Calculated properties

compound, functional, shortest adsorbate-to-substrate C–Mo bond distance [Å], length of the longest C-C bond within the adsorbed species [Å]
CH2CHCHCCH2 adsorbed on Mo(111), rev-vdW-DF2, 2.22, 1.48